Calculated properties

GeSb$_2$Se$_5$ [P2$_1$/m]; r2SCAN+rVV10; enthalpy of formation -0.21 eV/atom
RbNdTa$_2$O$_6$ [P1]; r²SCAN; enthalpy of formation -2.98 eV/atom
YMgCu4 [Cmmm]; r²SCAN; enthalpy of formation -0.16 eV/atom
PbAuInO$_5$ [Ccce]; r2SCAN+rVV10; enthalpy of formation -1.01 eV/atom
Mn2GeSe5 [C2221]; r2SCAN+rVV10; enthalpy of formation -0.47 eV/atom
LaCu2O4 [C2/c]; HSE; enthalpy of formation -1.68 eV/atom
CuPt$_2$ScO$_6$ [Cm]; r²SCAN; enthalpy of formation -1.46 eV/atom
Na4Mg4Pb3 [C2/m]; r²SCAN; enthalpy of formation -0.21 eV/atom